r²SCAN gives Ir2 Ti1 V1 (Cmcm) a zz component of the Ir electric-field-gradient tensor in its principal axis system of 8.55 ×10²¹ V/m², an electric field gradient asymmetry η at the iridium nucleus of 0.46, an Ir quadrupolar coupling magnitude of 169 MHz and a frequency of the uppermost Ir NQR line of 87.2 MHz. r²SCAN gives Y3Ni2Au (P4/mmm) a zz component of the Au electric-field-gradient tensor in its principal axis system of -4.75 ×10²¹ V/m², an electric field gradient asymmetry η at the gold nucleus of 0.00, an Au quadrupolar coupling magnitude of 62.8 MHz and a frequency of the uppermost Au NQR line of 31.4 MHz. r²SCAN predicts that La4 Pt1 Ru1 (C2/c) has a zz component of the Pt electric-field-gradient tensor in its principal axis system of 7.43 ×10²¹ V/m² and an electric field gradient asymmetry η at the platinum nucleus of 0.95. r²SCAN gives B4 Nd1 Os4 (P42/n) a zz component of the Os electric-field-gradient tensor in its principal axis system of 18.2 ×10²¹ V/m², an electric field gradient asymmetry η at the osmium nucleus of 0.64, an Os quadrupolar coupling magnitude of 378 MHz, a frequency of the uppermost Os NQR line of 202 MHz and an electric field gradient asymmetry η at the boron nucleus of 0.45. r²SCAN gives Co2 In2 Ir2 Mn1 Ti1 (P-4m2) a zz component of the Ir electric-field-gradient tensor in its principal axis system of -5.39 ×10²¹ V/m², an electric field gradient asymmetry η at the iridium nucleus of 0.89, an Ir quadrupolar coupling magnitude of 106 MHz and a frequency of the uppermost Ir NQR line of 59.8 MHz. r²SCAN predicts that Al1 Ir1 Sr1 (P4/nmm) has a zz component of the Ir electric-field-gradient tensor in its principal axis system of -2.42 ×10²¹ V/m² and an electric field gradient asymmetry η at the iridium nucleus of 0.00. r²SCAN predicts that Au1 Ni1 Pd14 (Amm2) has a zz component of the Ni electric-field-gradient tensor in its principal axis system of 0.60 ×10²¹ V/m², an electric field gradient asymmetry η at the nickel nucleus of 0.44, a Ni quadrupolar coupling magnitude of 2.36 MHz, a frequency of the uppermost Ni NQR line of 1.22 MHz, a zz component of the Au electric-field-gradient tensor in its principal axis system of 5.15 ×10²¹ V/m² and an electric field gradient asymmetry η at the gold nucleus of 0.61. r²SCAN predicts that Au1 Ba1 F6 (C2/m) has a zz component of the Au electric-field-gradient tensor in its principal axis system of -10.9 ×10²¹ V/m² and an electric field gradient asymmetry η at the gold nucleus of 0.00. r²SCAN gives Pt6CuZn10 (P-31m) a zz component of the Pt electric-field-gradient tensor in its principal axis system of -12.9 ×10²¹ V/m² and an electric field gradient asymmetry η at the platinum nucleus of 0.07. r²SCAN predicts that Au1 Ir1 Zr6 (I4/mmm) has a zz component of the Ir electric-field-gradient tensor in its principal axis system of -16.8 ×10²¹ V/m², an electric field gradient asymmetry η at the iridium nucleus of 0.00, an Ir quadrupolar coupling magnitude of 332 MHz, a frequency of the uppermost Ir NQR line of 166 MHz, a zz component of the Au electric-field-gradient tensor in its principal axis system of -21.2 ×10²¹ V/m² and an electric field gradient asymmetry η at the gold nucleus of 0.00. r²SCAN+U gives Fe1 Ir1 La1 O6 (P312) a zz component of the Ir electric-field-gradient tensor in its principal axis system of 1.44 ×10²¹ V/m², an electric field gradient asymmetry η at the iridium nucleus of 0.00, an Ir quadrupolar coupling magnitude of 28.4 MHz and a frequency of the uppermost Ir NQR line of 14.2 MHz. r²SCAN predicts that Co5 Cr2 Ir1 (Amm2) has a zz component of the Ir electric-field-gradient tensor in its principal axis system of 11.7 ×10²¹ V/m², an electric field gradient asymmetry η at the iridium nucleus of 0.11, an Ir quadrupolar coupling magnitude of 231 MHz and a frequency of the uppermost Ir NQR line of 116 MHz. r²SCAN predicts that Al3 Ir1 Sc2 (R-3m) has a zz component of the Ir electric-field-gradient tensor in its principal axis system of 5.16 ×10²¹ V/m² and an electric field gradient asymmetry η at the iridium nucleus of 0.00. r²SCAN gives Cs3RbOs2O8 (P-3m1) a zz component of the Os electric-field-gradient tensor in its principal axis system of -2.08 ×10²¹ V/m² and an electric field gradient asymmetry η at the osmium nucleus of 0.01. r²SCAN predicts that NbMn2Pt (P4/mmm) has a zz component of the Pt electric-field-gradient tensor in its principal axis system of 14.1 ×10²¹ V/m² and an electric field gradient asymmetry η at the platinum nucleus of 0.00. r²SCAN gives Au1 B1 Nb1 (Cmcm) a zz component of the Au electric-field-gradient tensor in its principal axis system of -3.00 ×10²¹ V/m² and an electric field gradient asymmetry η at the gold nucleus of 0.41. r²SCAN predicts that Mo2 Pt1 Rh6 (C2/m) has a zz component of the Pt electric-field-gradient tensor in its principal axis system of -7.08 ×10²¹ V/m² and an electric field gradient asymmetry η at the platinum nucleus of 0.33. r²SCAN gives Ag2 La2 Zn1 (C2/m) a zz component of the Zn electric-field-gradient tensor in its principal axis system of 4.24 ×10²¹ V/m², an electric field gradient asymmetry η at the zinc nucleus of 0.32, a Zn quadrupolar coupling magnitude of 12.5 MHz and a frequency of the uppermost Zn NQR line of 3.68 MHz. r²SCAN+rVV10 gives Bi2 Ho6 Rh1 (P-62m) a zz component of the Rh electric-field-gradient tensor in its principal axis system of 11.7 ×10²¹ V/m², an electric field gradient asymmetry η at the rhodium nucleus of 0.00, a zz component of the Bi electric-field-gradient tensor in its principal axis system of -6.30 ×10²¹ V/m², an electric field gradient asymmetry η at the bismuth nucleus of 0.00, a Bi quadrupolar coupling magnitude of 64.3 MHz and a frequency of the uppermost Bi NQR line of 10.7 MHz. r²SCAN predicts that Nd3Ir4Sn13 (Pm-3n) has a zz component of the Ir electric-field-gradient tensor in its principal axis system of 4.43 ×10²¹ V/m², an electric field gradient asymmetry η at the iridium nucleus of 0.00, an Ir quadrupolar coupling magnitude of 87.4 MHz and a frequency of the uppermost Ir NQR line of 43.7 MHz. r²SCAN+rVV10 predicts that Cl7 Ir1 Na3 (Cm) has a zz component of the Ir electric-field-gradient tensor in its principal axis system of -32.0 ×10²¹ V/m², an electric field gradient asymmetry η at the iridium nucleus of 0.02, an Ir quadrupolar coupling magnitude of 632 MHz and a frequency of the uppermost Ir NQR line of 316 MHz. r²SCAN predicts that Cu3 Pt1 Zn6 (P21/m) has a zz component of the Pt electric-field-gradient tensor in its principal axis system of 2.43 ×10²¹ V/m² and an electric field gradient asymmetry η at the platinum nucleus of 0.37. r²SCAN gives Ir2 Mg1 Pd1 Y3 Zn2 (Amm2) a zz component of the Ir electric-field-gradient tensor in its principal axis system of 20.1 ×10²¹ V/m² and an electric field gradient asymmetry η at the iridium nucleus of 0.42. r²SCAN gives Pt2 Rh1 Ta1 (P4/mmm) a zz component of the Ta electric-field-gradient tensor in its principal axis system of -0.35 ×10²¹ V/m², a Ta quadrupolar coupling magnitude of 27.0 MHz and a frequency of the uppermost Ta NQR line of 5.78 MHz.